Simulation summary

compound	space group	method	result
Sn2Ni8Ge	Immm, orthorhombic	r2SCAN	nickel 3d density of states at the Fermi energy per eV per nickel atom 0.60; tin 5s density of states at the Fermi energy per eV per tin atom 0.036; tin 5p density of states at the Fermi energy per eV per tin atom 0.28; germanium 4s density of states at the Fermi energy per eV per germanium atom 0.042; germanium 4p density of states at the Fermi energy per eV per germanium atom 0.27
In3AgCa3Si2	P-62m, hexagonal	r2SCAN	calcium 3d density of states at the Fermi energy per eV per calcium atom 0.12; silver 4d density of states at the Fermi energy per eV per silver atom 0.046; indium 5s density of states at the Fermi energy per eV per indium atom 0.082; indium 5p density of states at the Fermi energy per eV per indium atom 0.16; silicon 3p density of states at the Fermi energy per eV per silicon atom 0.16